Computed values

* Co3Ni2Si10 in R-3m, -4.5% biaxial strain in the (11-20) plane: PET-OMat-S (machine-learned potential) atomic volume 12 Å^3/atom
* MoPt in P-6m2, -1% biaxial strain in the (0001) plane: MEAM (force field) atomic volume 15 Å^3/atom
* Al5Ni4Pt in P4/mmm, No. 123: rev-vdW-DF2 atomic volume 12 Å^3/atom
* Zn2Mg2STe3 in Pm, No. 6, -0.8% (001) biaxial strain: PET-OMAD-S (machine-learned potential) atomic volume 28 Å^3/atom